Simulation summary

With r2SCAN+rVV10, we obtain for the reaction Al* + F* + H2O(g) → Al(OH)* + HF(g) at a top Al atom (originally bonded to 3 O and 3 F) on fluorinated alpha-Al2O3(0001), 15.3 F/nm² (1.37 nm² supercell) (remark: not checked against measurements) a reaction energy of the ligand's uptake of 0.29 eV.
With detailed balance with unit sticking on optB88-vdW//rev-vdW-DF2, we obtain for TiF4 on the γ-TiAl(110) surface terminated by Al (remark: the same calculation in rev-vdW-DF2 missed its lab check on binding energies) a log10 of the desorption rate constant in s⁻¹ (200 °C) of -9.9, a log10 of the desorption rate constant in s⁻¹ (300 °C) of -5.1 and a log10 of the desorption rate constant in s⁻¹ (400 °C) of -1.8.
Calculations on SiMe3(NHSiMe3) adsorbed on bare Pt(111) (coverage 0.94 per nm², intact) with r2SCAN+rVV10 (remark: at best metastable, as a reacted form is lower in r2SCAN+rVV10) yield a net Bader charge on the adsorbate of 0.10 e and a work function change on adsorption of -0.74 eV.
Calculations on hexagonal Os (osmium) in P63/mmc (at the r2SCAN equilibrium geometry) with r²SCAN yield a mean Fermi velocity of 8.46 ×10⁵ m/s.
With r2SCAN+rVV10, we obtain for m-phase ZrO2 with P21/c symmetry (coherent with the (001) plane of the polar phase at 0% biaxial strain, in its own most stable orientation) an effective coordination number of Zr of 6.7, a mean bond length of Zr of 2.142 Å, an effective coordination number of O of 3.4 and a mean bond length of O of 2.141 Å.
With r2SCAN-D4/SMD//B3LYP-D4, we obtain for the aqueous oxidation of the Si-Si bond of SiH(SiH3)(OH)-SiH3 (a cluster model of silicon) by peracetic acid (3 further explicit waters, etchant at 1 mol/L, multistep oxidation) (remark: this method missed its lab check) a Gibbs energy of the reactant complex relative to the separated reactants (25 °C) of 17.1 kJ/mol, a Gibbs energy of the intermediate relative to the separated reactants (adduct, 25 °C) of 55.1 kJ/mol, a Gibbs energy of the second transition state relative to the separated reactants (Si-O forms, Si-Si breaks and O-O breaks, 25 °C) of 45.8 kJ/mol and a Gibbs energy of the product complex relative to the separated reactants (25 °C) of -498.7 kJ/mol.
Calculations on wurtzite Al0.75Sc0.25N with Lu on 8.33% of the cation sites (stress-free, one quasi-random Al32Sc12Lu4N48 cell, single domain) with r2SCAN+rVV10 (remark: not checked against measurements) yield a piezoelectric constant e33 of 2.40 C/m², a piezoelectric constant e31 of -0.74 C/m², a piezoelectric constant e15 of -0.27 C/m² and a piezoelectric constant e31,f of a clamped film of -2.16 C/m².
Calculations on an isolated Cd⁰–Sb⁰ atom pair (lowest-energy state found, with respect to the isolated atoms) with scalar-relativistic ωB97M-V (remark: not checked against measurements) yield an interaction energy (0.35 Å apart) of 9158.2 eV, an interaction energy (0.4 Å apart) of 6357.1 eV, an interaction energy (0.45 Å apart) of 4617.8 eV, an interaction energy (0.5 Å apart) of 3441.1 eV, an interaction energy (0.6 Å apart) of 1958.6 eV and an interaction energy (0.7 Å apart) of 1134.0 eV.
With HSE06 ΔSCF on r2SCAN+rVV10 geometries, we obtain for an N atom (in C8H22HfN3; bonded to 2 C and Hf; one of 2 alike) of the adsorbed product of the step O-Hf(NEt2)3* + NH3 → O-Hf(NH2)(NEt2)2* + HNEt2 (earlier: Hf(NEt2)4 binds at O-H and loses NEt2 as HNEt2) on α-cristobalite SiO2(101) surface with 4.9 single silanol groups per nm² (areal coverage of 0.61 per square nanometer) (remark: not checked against measurements; the product may have lower forms) a core-level N 1s binding-energy shift (relative to N bonded to 2 C and Hf in gaseous Hf(NEt2)4) of 0.22 eV.
With HISS, we obtain for one F atom replacing one O atom in amorphous Ga-Zn oxide (Ga:Zn atomic ratio 2:1) (O site originally coordinated by two Ga at 1.85 and 2.03 Å and two Zn at 2.12 and 2.15 Å) (remark: a learned potential made the glass; not checked against measurements; one site in one model) a reaction energy of filling the O vacancy (negative if favourable) (from ½F2, charge 0 when empty and +1 when filled, Fermi level at the conduction band minimum) of -4.23 eV and a reaction energy of filling the O vacancy (negative if favourable) (from ½F2, charge +2 when empty and +1 when filled, Fermi level at the conduction band minimum) of -5.53 eV.
Calculations on the gas-phase dissociative electron attachment e⁻ + GaH2(NHMe) → GaH(NHMe) + H⁻ with PBE0-D3(BJ)//ωB97X-D3(BJ) (remark: not checked against measurements) yield a thermochemical threshold energy at 0 K of 2.76 eV.
Calculations on the aqueous In(OH)2(H2O)-PH2 + HF2⁻ reaction (In–P cleavage, InP cluster model) (pathway with the entering group first bound to the metal, at 1 M etchant with 3 more explicit waters) with ωB97M-V/SMD//B3LYP-D4 (remark: this method missed its lab check; the metal has fewer neighbors than in many solids, so may react far more easily than its film; the metal may hold too few waters; ωB97M-V's barriers on metals are below measured ones) yield a gas-phase electronic part of the Gibbs energy barrier at 25 °C of 146.8 kJ/mol, a continuum solvation part of the Gibbs energy barrier at 25 °C of -55.2 kJ/mol, a zero-point part of the Gibbs energy barrier at 25 °C of -14.3 kJ/mol, a thermal enthalpy part of the Gibbs energy barrier at 25 °C of -1.3 kJ/mol and an entropic (-TΔS) part of the Gibbs energy barrier at 25 °C of 3.3 kJ/mol.
With optB88-vdW//rev-vdW-DF2, we obtain for the reaction Al(EtCp)Cl2* → AlCl2* + (EtCp)* on Al/Ni-terminated NiAl(110) (remark: this method puts whole depositions too far uphill) a reaction energy (each species adsorbed separately) of 0.27 eV.
With HSE06 on r2SCAN geometries, we obtain for an H atom (neighbours Zn at 1.76 Å (which has 3 O), Zn at 1.78 Å (4 O); nearest O at 2.26 and 2.35 Å) with the most spin in its sphere at interstitial H (charge 0; as H on metal; nearest metals Zn at 1.8 Å, Zn at 1.8 Å, In at 2.7 Å, Ga at 2.9 Å and In at 3.1 Å) in InGaZnO4 in a low-density amorphous state at 4.75 g/cm³ (remark: a learned potential made the glass; the structure isn't a minimum in HSE06; this form is never the stable one in HSE06) a net s spin on the atom (in its PAW sphere) of 0.222 electrons.
Calculations on one Na atom on free-standing monolayer 1T-PtSe2 with one Pt vacancy (at the transition state for passing through) with r2SCAN+rVV10 yield a height above the sheet's mid-plane of -1.75 Å, a Bader charge of Na of 0.85 e, a Hirshfeld moment of Na of 0.01 μB, a net spin moment of 1 μB, a shortest Na-Se distance of 2.82 Å and a shortest Na-Pt distance of 2.90 Å.
With r²SCAN, we obtain for an O atom (bonded to 3 Ga; 3.89 Å from the defect) at an O vacancy (charge +2; the missing O was bonded to 2 Ga; nearest metals Ga at 2.4 Å, Ga at 2.7 Å, Ga at 3.0 Å, Ga at 3.3 Å and Ga at 3.5 Å) in amorphous Ga2O3 (remark: not checked against measurements; a learned potential made the glass; without the cell's charged background, about 0.2 eV higher per unit of positive charge; with the core hole its sign may differ) an initial-state O 1s binding-energy shift (relative to its element's mean in the defect-free film) of 0.29 eV and an initial-state O 1s binding-energy shift (relative to the same atom without the defect) of 0.23 eV.